Simulation summary

the gas-phase abstraction SnCl2 + GeH3 → SnCl + GeH3Cl by PBE0-D3(BJ)//ωB97X-D3(BJ) => ΔH_rxn at 298 K -7.7 kJ/mol
gaseous Al(dmae), name: (2-dimethylaminoethoxo)aluminium by binary-encounter-Bethe (BEB) theory on Hartree-Fock orbitals with an ωB97M-V threshold (remark: this method missed its lab check) => total electron ionization (EI) cross-section maximum 16.8 Å²